DFT results

1. gallium nitride, Fe$_{\mathrm{Ga}}$-O$_{\mathrm{N}}$ pair, charge +1, spin 5/2, about Cs symmetry, nucleus: Ga with 4 N at 1.94 to 1.95 Å, 3.2 Å from the atom with the most spin: HSE06 (remark: the isotropic part lacks core polarization) smallest-magnitude principal value of the ⁶⁹Ga hyperfine tensor 4.10 MHz, middle principal value of A(⁶⁹Ga) by magnitude 4.79 MHz, principal value of A(⁶⁹Ga) with the greatest magnitude 8.30 MHz
2. β-Ga2O3 (space group C2/m), In on Ga's site next to Mg on Ga's site, charge +1, spin 1, on the Ga site with 6 O at a mean 2.00 Å and the Ga site with 6 O at a mean 2.00 Å, about C1 symmetry, nucleus: Ga with 6 O at 1.93 to 2.10 Å, 4.93 Å from the atom with the most spin: HSE06 (remark: the isotropic part lacks core polarization) smallest-magnitude principal value of the ⁶⁹Ga hyperfine tensor -19.9 MHz, middle principal value of A(⁶⁹Ga) by magnitude -20.4 MHz, principal value of A(⁶⁹Ga) with the greatest magnitude -20.7 MHz